Computed values

Ni2Si in Pnma, O migration by the interstitial mechanism / RPBE on rescaled r2SCAN geometries (remark: not checked against measurements) / diffusion barrier in the (001) plane without zero-point correction: 1.07 eV / E_m in the (001) plane (incl. r2SCAN ZPE): 1.07 eV
tetragonal titanium aluminide in P4/mmm, nitrogen diffusing interstitially / r2SCAN+rVV10 on rescaled r2SCAN geometries (remark: not checked against measurements; run without spin, though r2SCAN would give the crystal moments; reaching this path from the most stable site may cost more) / diffusion barrier in the (001) plane without zero-point correction: 2.18 eV / E_m in the (001) plane (incl. r2SCAN ZPE): 2.16 eV
hexagonal tantalum nitride in P-6m2, carbon diffusing interstitially, at the energy minimum C displaces one N atom and sits on its lattice site / r2SCAN (remark: not checked against measurements; a lower path may have been missed) / diffusion barrier in the (001) plane without zero-point correction: 2.76 eV / ZPE-corrected diffusion barrier in the (001) plane: 2.68 eV
trigonal ditantalum nitride in P-31m, chlorine diffusing interstitially, at the energy minimum Cl displaces one N atom and sits on its lattice site / PBEsol on rescaled r2SCAN geometries (remark: not checked against measurements; the lowest interstitial has a host atom off its site, which may take a high barrier to reach; the small cell strains the saddle, raising its energy; reaching this path from the most stable site may cost more) / diffusion barrier in the (001) plane without zero-point correction: 0.73 eV / E_m in the (001) plane (incl. r2SCAN ZPE): 0.72 eV
tetragonal TiAlN2 in I4_1/amd, hydrogen diffusing interstitially / r2SCAN+rVV10 on rescaled r2SCAN geometries (remark: not checked against measurements; by separate channels that join only at a higher energy) / diffusion barrier in the (001) plane without zero-point correction: 0.34 eV / E_m in the (001) plane (incl. r2SCAN ZPE): 0.25 eV
tetragonal titanium trialuminide in I4/mmm, boron diffusing interstitially / r2SCAN (remark: not checked against measurements) / diffusion barrier in the (001) plane without zero-point correction: 1.43 eV / ZPE-corrected diffusion barrier in the (001) plane: 1.42 eV